Calculated properties

Li3MoO4(10-1) [#2] by DFT (r2SCAN) => surface energy γ 0.57 J/m2
Cs2Pt3S4 [#69] by DFT (r2SCAN) => modulus of elasticity in shear 11 GPa, Young's modulus 28 GPa
davidlloydite (Zn3(AsO4)2·4H2O) by r2SCAN+rVV10 => net spin moment 0.00 Bohr magnetons per atom
sinoite (N2OSi2), (221) slab by DFT (r2SCAN) (remark: may be polar) => surface energy γ 2.62 J/m2
orthorhombic AsCsH2O4(210) by r2SCAN+rVV10 => surface energy γ 0.36 J/m2
CeF7Zr [#4] by r2SCAN+rVV10 => calculated energy band gap 1.06 eV
HfK2O3 [#193] by G0W0 with the Bethe-Salpeter equation (from r2SCAN) => calculated optical bandgap at the G0W0/BSE level 5.78 eV, G0W0-BSE energy of the first direct exciton 5.78 eV, calculated exciton binding energy included in the optical gap 0.72 eV
Lu2MnSe4 [Fd-3m], (311) surface by DFT (r2SCAN) => surface energy γ 0.71 J/m2